Calculated properties

compound	space group	case	method	calculated band gap [eV]
RhCo3Ni4Al8	P4/mmm	+2.25% shear strain between [110] and [001]	DFT-LDA	0.0